DFT results

| Formula | Symmetry | Method | Remark | Result |
|---|---|---|---|---|
| Mg3ZnGe2O8 | P-3m1 | DSH | - | computed min. direct gap 6.956 eV |
| MgCdZn2Se3S | Cm | WC | doubtful: it includes the strain energy of another functional's geometry | ΔH_f -0.80 eV/atom |
| HfTiGe | Ima2 | HSE06 | - | cell volume per atom 17.7 Å3/atom |
| GaAl3N3Sb | Cm | TM | - | ΔH_f -0.45 eV/atom |
| CdNbPd2 | P4/mmm | HSE06 | without LO-TO splitting | highest optical phonon frequency at Γ 219 cm-1 |
| Ti2Zn2Sn | Cmmm | LDA | - | mean density of states in a window of roughly ±0.2 eV centred on E_F 0.739 states/eV per atom |
| Ti3MoN2 | Imm2 | PET-OMat-S (machine-learned potential) | - | cell volume per atom 12.5 Å3/atom |
| SrIrGe2 | R-3m | HSE12s | - | computed VBM–CBM gap 0.00 eV |